Calculated properties

Calculations on the reaction Ni(CH2CHCH2)Cp(g) + 8 H2O2(g) → Ni(s) + 8 CO2(g) + 13 H2(g) with ωB97M-V with measured sublimation enthalpies (remark: this method missed its lab check) yield an enthalpy of reaction at 298 K of -23.80 eV.

Calculations on the reaction WBr5(g) + 5/2 H2(g) → W(s) + 5 HBr(g) with ωB97M-V with measured sublimation enthalpies (remark: this method missed its lab check) yield an enthalpy of reaction at 298 K of -0.21 eV.

With ωB97M(2) with measured sublimation enthalpies, we obtain for the reaction Cu(acac)2(g) + HCOOH(g) → Cu(s) + Hacac(g) + CH3C(CH2)OH(g) + CH2CO(g) + CO2(g) (Hacac: acetylacetone (enol), acac: acetylacetonate) (remark: the same calculation in ωB97M-V missed its lab check) an enthalpy of reaction at 298 K of 0.64 eV.

With ωB97M(2) with measured sublimation enthalpies and rev-vdW-DF2's formation energy of the solid, we obtain for the reaction Ti(CH3)2Cp2(g) + 1/2 Si2Cl6(g) + 11/2 H2(g) → TiSi(s) + 6 C2H4(g) + 3 HCl(g) (remark: the same calculation in ωB97M-V missed its lab check) an enthalpy of reaction at 298 K of 3.29 eV.

With ωB97M(2) with measured sublimation enthalpies, we obtain for the reaction Co(EtCp)2(g) + 28 H2O(g) → Co(s) + 14 CO2(g) + 37 H2(g) (remark: the same calculation in ωB97M-V missed its lab check) an enthalpy of reaction at 298 K of 12.34 eV.

Calculations on the reaction NiCp(NO)(g) + 2 SiH3CH3(g) → NiSi2(s) + CpH(g) + HCHO(g) + 3/2 H2(g) + CH3(g) + NH3(g) with CCSD(T) with measured sublimation enthalpies and rev-vdW-DF2's formation energy of the solid yield an enthalpy of reaction at 298 K of -0.69 eV.

Calculations on the reaction 1/2 [CoCl2]2(g) + 5 SiH3Cl(g) → CoSi2(s) + 1/2 SiCl4(g) + 5/2 SiCl2(g) + 15/2 H2(g) with ωB97M-V with measured sublimation enthalpies and rev-vdW-DF2's formation energy of the solid (remark: this method missed its lab check) yield an enthalpy of reaction at 298 K of -0.13 eV.